DFT results

amorphous SiO$_2$ with 4.1×10¹⁴ OH/cm², reaction O-H* + Ru(EtCp)(dmpd) → O-Ru(EtCp)* + Hdmpd (Ru(EtCp)(dmpd) = (2,4-dimethylpentadienyl)(ethylcyclopentadienyl)ruthenium) at a full inhibitor layer of acetic acid (bound by AcOH + OH* → C2H3O2* + H2O; 3.4 per nm²), 1.45 nm² cell by rev-vdW-DF2//r2SCAN+rVV10 (remark: not checked against measurements; crowded by its periodic images; from a constrained structure, not a true saddle; one patch of a glass that a learned potential made; the slab has a lower form) => activation energy from the adsorbed state 1.78 eV
Si$_{0.5}$Ge$_{0.5}$(100)-2×1 capped with one Cl per dimer atom, etch step (*Ge)(*GeCl)(*Si)SiCl + HCl(g) → (*Ge)(*Si)SiCl2 + *GeHCl (HCl breaking the Si-Ge dimer bond), 1.22 nm² cell by r2SCAN+rVV10 (remark: this method missed its lab check on barriers; one random arrangement of the alloy) => activation barrier relative to the adsorbed state 1.68 eV, transition state energy with respect to the separated reactants 1.51 eV, reverse activation barrier, E$_a$,rev 1.65 eV, overall barrier (largest rise from any state to a later one) 1.68 eV